Crystal  Case  Theory  Remark  Dissociation energy (T = 0 K) [eV]
gas-phase dissociation CH2CHO⁺ (rearranged) → CHCHO⁺ (rearranged) + H  parent molecule: vinoxy radical  ωB97M-V//ωB97X-D3(BJ)  not checked against measurements  1.99
the gas-phase dissociation SnMe2(NMe2)⁻ → SnMe2 + NMe2⁻  -  ωB97M-V//ωB97X-D3(BJ)  not checked against measurements  2.79
the gas-phase dissociation SiF2(SH)⁻ → SiF(SH) + F⁻  -  ωB97M-V//ωB97X-D3(BJ)  not checked against measurements  3.57
gas-phase dissociation HfEtCl⁺ (rearranged) → HfEt⁺ (rearranged) + Cl  -  ωB97M-V//ωB97X-D3(BJ)  not checked against measurements; spin-contaminated  4.87
dissociation of WO2H2⁻ into W(O)H2 and O⁻ in the gas phase  -  ωB97M-V//ωB97X-D3(BJ)  not checked against measurements  7.93
gas-phase dissociation SiF2(OSiMe3)⁺ (rearranged) → SiF(OSiMe3)⁺ + F  -  ωB97M-V//ωB97X-D3(BJ)  not checked against measurements  7.69
Cr(PF3) + PF3⁺ product channel in the gas-phase dissociation of Cr(PF3)2⁺  -  ωB97M-V//ωB97X-D3(BJ)  not checked against measurements  6.25
gas-phase dissociation CHF=CH⁻ → CHFC + H⁻  parent molecule: 2-fluorovinyl radical  ωB97M-V//ωB97X-D3(BJ)  not checked against measurements  4.76
Ir(CO)3 + CO⁺ product channel in the gas-phase dissociation of Ir(CO)4⁺  -  ωB97M-V//ωB97X-D3(BJ)  not checked against measurements  8.85
gas-phase dissociation P(OMe)⁻ → P + OCH3⁻  -  ωB97M-V//ωB97X-D3(BJ)  not checked against measurements  2.55
the gas-phase dissociation ZrCp⁺ → Zr + Cp⁺  -  ωB97M-V//ωB97X-D3(BJ)  not checked against measurements; an atom's spin-orbit lowering may be too small  6.96
the gas-phase dissociation Si(allyl)(OMe)3⁺ (rearranged) → Si(OMe)3 + allyl⁺  -  ωB97M-V//ωB97X-D3(BJ)  not checked against measurements  3.27
gas-phase reaction PtBr(CO)2⁻ → Pt(CO)2⁻ + Br  -  ωB97M-V//ωB97X-D3(BJ)  not checked against measurements  3.86
gas-phase reaction PCl2⁻ → PCl⁻ + Cl  -  ωB97M-V//ωB97X-D3(BJ)  not checked against measurements  3.84
gas-phase dissociation GaCl2(StBu)⁻ → GaCl2 + StBu⁻  -  ωB97M-V//ωB97X-D3(BJ)  not checked against measurements  2.76
gas-phase dissociation TiCl(OMe)2⁺ → TiCl(OMe) + OCH3⁺ (rearranged)  -  ωB97M-V//ωB97X-D3(BJ)  not checked against measurements  4.15